DFT results

At the r2SCAN level, an In atom (bonded to 6 O at 2.06 to 2.39 Å) in amorphous phase of In-Ga-Zn-O with 2:3:1 cation stoichiometry (non-defective cell, melt-quench realization 5) (remark: such values missed their lab check, which had only other elements; a learned potential made the glass) shows a ¹¹⁵In nuclear quadrupole coupling constant (C_Q) of 147 MHz and an electric-field-gradient (EFG) asymmetry η of 0.41.
According to PBEsol, Nb migration by the vacancy mechanism in rutile GeO2 [P42/mnm] (path: the lowest for long-range travel along one line, on Ge's site, paired with a vacancy of Ge, charge -3) (remark: not checked against measurements) has an E_m of 3.91 eV.
At the rev-vdW-DF2 level, NH2NH adsorbed on Ru(0001) with an Cl precoverage of 5.9 nm⁻² (simulation cell of 1.02 nm² in the surface plane) (remark: this method missed its lab check on clean surfaces) shows a formation energy (reference species: NH3(g), H2(g)) of 0.48 eV and a change in adsorption energy relative to the clean surface (positive = weaker binding) of 0.44 eV.
At the transition-state theory on RPBE with r2SCAN+rVV10's prefactor level, a lone Mg adatom at a step of Al(100) whose edge runs along a close-packed row (remark: the same calculation in r2SCAN+rVV10 missed its lab check on barriers; the prefactor is assumed, and may be tenfold off) shows an exchange-mediated step-descent rate per path, 25 °C of 500000 s⁻¹, an exchange-mediated step-descent rate per path, 100 °C of 1.4e+07 s⁻¹, an exchange-mediated step-descent rate per path, 250 °C of 6e+08 s⁻¹ and an exchange-mediated step-descent rate per path, 400 °C of 4.9e+09 s⁻¹.
At the RPBE level, an adsorbed Al monomer at a type-B step (triangular microfacet) on Zn(0001) (remark: the same calculation in r2SCAN+rVV10 missed its lab check on metal adatoms; the adatom is metastable, as it's lower once it enters or rearranges the surface) shows an adatom binding energy at the foot of the step, relative to the free atom (negative if bound) of -2.490 eV.
According to r2SCAN, C on O's site next to Sc on Zr's site in monoclinic ZrO2 [P21/c] (in its lowest form at each charge) (remark: not checked against measurements) has a defect relaxation volume in charge state +1 at E_F = E_VBM of 3.6 Å^3 and a relaxation volume ΔV_rel of the +1 charge state, Fermi energy at the conduction band edge of 3.7 Å^3.
According to PBEsol, magnesium substituting for cobalt at the coincidence interface between Si-terminated CoSi2(111) and β-Si3N4(0001) (Γ = 1/0.49 atoms/nm², 4:1 interface supercell, twisted by 0°, Si3N4 lattice strained -1.2% and -1.2%) (remark: not checked against measurements; an idealized interface, with no sites tried inside the Si3N4; depends on the coverage, as the cell is narrow; the solute relaxes over 1 Å off that site) has a segregation energy from its most stable form, off the lattice sites beside an empty Co site, in bulk CoSi2 (negative if bound) (most stable site) of -2.18 eV.
According to TASK on r2SCAN geometries, GaAlAs2 (space group P-4m2) with 12.5% of the Al atoms replaced by Mg (1.4×10²¹ cm⁻³) (ordered-alloy model without spin-orbit coupling, periodic arrangement of neutral dopant atoms, undoped bulk r2SCAN cell dimensions) (remark: not checked against measurements) has a Fermi velocity relative to that of the undoped band, corrected for supercell zone folding of 0.92, a Bloch character of the unfolded band at the Fermi energy of 81 %, a proportion of the band's wavefunction weight on Mg sites at E = E_F of 1.2 % and a contribution of the replaced host atom to the band at the Fermi surface before doping of 1.0 %.
According to r2SCAN, an In atom (bonded to 5 O; 3.59 Å from the defect) at interstitial H (charge -1; as a hydroxyl; nearest metals In at 2.6 Å, Ga at 2.7 Å, In at 2.8 Å, Ga at 2.8 Å and In at 2.8 Å) in amorphous phase of In-Ga-Zn-O with 2:2:1 cation stoichiometry (remark: such values missed their lab check, which had only other elements; a learned potential made the glass; metals trap two of the electrons, and in HSE06 such forms are almost never as stable as charge +1; includes a lasting rearrangement of the glass) has a ¹¹⁵In nuclear quadrupole coupling constant (C_Q) of 283 MHz and an electric-field-gradient (EFG) asymmetry η of 0.23.
At the r2SCAN molecular dynamics level, the recoil ejection of O from the surface of TiN(100) slab, bare before N was replaced by 2 O at 11.2 per nm² (11.31 eV O recoil perpendicular to and away from the surface, site 0.08 Å below the outermost atom, 2 O–Ti surface bonds, cell area 0.71 nm², 0 K, one run) shows a maximum restoring force on the O atom of 5.66 eV/Å, a vertical rise Δz of O at maximum force of 1.07 Å, an ejection angle from the surface normal as the O clears the surface of 40 degrees, an E_∥ of O as it clears the surface of 0.46 eV, a substrate kinetic energy as the oxygen atom escapes from the surface of 0.53 eV and a greatest atomic displacement in the substrate at the instant the recoiling O escapes of 0.52 Å.
According to r2SCAN on HSE06 geometries, Ge on Al's site next to interstitial H in wurtzite AlN [P63mc] (charge -1, spin 1/2, about Cs symmetry, nucleus: H with 1 Ge at 1.66 Å and 2 Al at 1.85 Å, part of the defect, 1.66 Å from the atom with the most spin) (remark: this charge is never the stable one) has an isotropic component of the ¹H hyperfine tensor of 0.96 MHz, a ¹H anisotropic hyperfine constant b (A∥ = a + 2b) of 2.55 MHz and a net unpaired spin inside the atomic Voronoi polyhedron of 0.005 electrons.
According to transition-state theory on HSE06-D3(BJ)//r2SCAN+rVV10 with a ωB97M-V cluster correction, the reaction O-GeMe3* + H → O-GeMe2* + CH4 (ligand's removal by a hydrogen atom; following O-H* + GeMe4 → O-GeMe3* + CH4; the grafted Ge is bonded to one O of the surface) on SiO2(101) (α-cristobalite, 4.9 single silanols/nm²) (periodic cell with a 1.63 nm² cross section) (remark: not checked against measurements) has a decadic logarithm of the rate of passage over the barrier (s⁻¹ per empty site) starting from gas at 1 Torr and 100 °C of -7.4, a decadic logarithm of the rate of passage over the barrier (s⁻¹ per empty site) starting from gas at 1 Torr and 200 °C of -4.8, a decadic logarithm of the rate of passage over the barrier (s⁻¹ per empty site) starting from gas at 1 Torr and 300 °C of -3.1 and a decadic logarithm of the rate of passage over the barrier (s⁻¹ per empty site) starting from gas at 1 Torr and 400 °C of -1.9.
At the rev-vdW-DF2 level, the band of the Hf-Cl stretch of Cl bonded to Hf (one mode per cell) at the reacting site after the step O-H* + O-HfCl3* → (O)2HfCl2* + HCl (earlier: HfCl4 binds at O-H and loses Cl as HCl; one surface proton had also moved) on hydroxylated monoclinic HfO2(001) slab carrying 7.6 bridging OH groups per square nanometer (lateral cell size 1.1 nm²) (remark: not checked against measurements; the product may have lower forms; less sure, as it couples to atoms that were held) shows an out-of-plane IR intensity per cell of 18 km/mol.
At the optB88-vdW on rev-vdW-DF2 geometries level, an ordered monolayer of the sulfonic acid C6H6O3S (R-SO3H → RSO3* + ½ H2, R = phenyl) on (111) face of bare iridium (grafting density 3.93 molecules/nm², 2 per simulation cell) (remark: this kind of calculation missed its lab check; such changes were mostly too negative; noisy by about 0.05 eV) shows a Φ_coated − Φ_uncoated of -3.15 eV.
According to r2SCAN+rVV10, the reaction Ge-Ge + H2 → Ge-H + H-Ge of one molecule with one Ge-Ge bond in amorphous GeSe (at one 2.7 Å bond picked for a low transition state, with the attacked Ge bonded to 3 Se and 1 Ge, and the leaving Ge to 2 Se and 2 Ge at angles of 101°, 113° and 127° to the bond) (remark: not checked against measurements; a learned potential made the glass; other bonds change too) has a pre-reaction complex (PRC) formation energy from the free gas molecule and the empty glass host of 0.45 eV.
At the PBEsol level, a single Zn adatom on 4H-SiC(0001), with one H on each top Si atom (no reaction with the surface) (remark: the same calculation in r2SCAN+rVV10 missed its lab check) shows an adatom binding energy E_b, free-atom reference (positive = bound) of 0.04 eV.
According to RPBE on rescaled rev-vdW-DF2 geometries, F at a subsurface interstitial site of the Si/Ti-terminated Ti5Si3(0001) surface (fluorine overlayer of 4.2 atoms/nm² (2 per cell), most loosely bound atom at its most stable interstitial site within a depth of 2.15 Å, others left adsorbed) (remark: the same calculation in rev-vdW-DF2 missed its lab check on pure metals; run without spin, though it may be magnetic) has an energy with respect to surface-adsorbed F of 1.13 eV.
According to HSE06-D3(BJ) on r2SCAN+rVV10 geometries, one P atom on free-standing single-layer 1H-MoS2 with an opposite-face S divacancy of minimal separation (remark: r2SCAN+rVV10 missed the one such barrier measured; bonds of the sheet break open; partly strain, at r2SCAN+rVV10's lattice constant) has a ΔE from the free atom to the saddle point for through-sheet diffusion of -3.30 eV and an energy relative to an adatom on the pristine sheet, at the transition state for passing through of -2.42 eV.
According to DD-PBE0 on HSE06 geometries, the La_Hf–V_O pair in zircon-type hafnium silicate (charge 0, spin 1/2, about Cs symmetry, nucleus: Hf with 7 O at 2.04 to 2.25 Å, 3.16 Å from the atom with the most spin) (remark: this charge is never the stable one) has a net unpaired spin inside the atomic Voronoi polyhedron of 0.040 electrons.
According to LAK on r2SCAN geometries, an In atom (bonded to 6 O; 3.88 Å from the defect) at an O vacancy holding one H (charge +1; as H on metal; the missing O was bonded to 1 In and 2 Ga; nearest metals Ga at 1.9 Å, In at 2.2 Å, Ga at 2.4 Å, Ga at 2.9 Å and Ga at 3.5 Å) in amorphous In-Ga oxide (In:Ga = 1:1) (remark: such values missed their lab check, which had only other elements; a learned potential made the glass) has a ¹¹⁵In nuclear quadrupole coupling constant (C_Q) of 230 MHz.
According to r2SCAN, an O atom (bonded to 1 In, 1 Ga and 2 Zn; to 2 In and 2 Zn without the defect; 3.76 Å from the defect) at an O vacancy holding one H (charge -1; as H on metal; the missing O was bonded to 1 In, 1 Ga and 2 Zn; nearest metals Ga at 1.7 Å, Zn at 1.9 Å, In at 2.1 Å, Zn at 2.2 Å and Zn at 3.4 Å) in amorphous InGaZnO4 (cooled at 270 K/ps) (remark: such values missed their lab check; a learned potential made the glass; metals trap two of the electrons, and in HSE06 such forms are almost never as stable as charge +1) has a ¹⁷O QCC (C_Q) of 2.27 MHz and an electric-field-gradient (EFG) asymmetry η of 0.51.
According to rev-vdW-DF2, an ordered monolayer of the silanetriol C6H3F5O3Si (O-H* + R-Si(OH)3 → O-Si(OH)2R* + H2O, R = pentafluorophenyl) on (0001) face of beta-Si3N4 covered with 6.0 OH and 6.0 NH per nm² (grafting density 2 molecules/nm², 1 per simulation cell) (remark: this kind of calculation missed its lab check; such tilts were far too large; the silanes aren't cross-linked) has a tail tilt angle θ from the surface normal of 58 degrees.
According to RPBE ΔSCF on r2SCAN+rVV10 geometries, a Si atom (in SiH; bonded to H, and to N and 2 Ta of the surface) of reacted SiH3 (split into SiH (on N and Ta) and 2 × H (on Ta)) on bare cubic TaN(100), distorted (coverage 0.65 per nm²) (remark: its lab check passed, but had no case like this; the thin slab distorts; the surface is metastable, as it has a lower form; the slab is probably too thin, so it may be 0.4 eV off; other products may be lower) has a BE(Si 2p3/2) relative to the Fermi edge with single-line experimental calibration of 99.67 eV.
At the HSE06 on r2SCAN+rVV10 geometries level, Hf0.5Zr0.5O2 (polar orthorhombic, No. 29) doped with Ge and Ce on 6.25% and 6.25% of the cation sites respectively (no applied stress, Hf14Zr14Ge2Ce2O64 quasirandom supercell (one configuration), homogeneous reversal via polar-spacer layer interchange) (remark: the band's highest image may be no saddle; another path to the same state is lower) shows a calculated band gap (at the transition state) of 4.03 eV.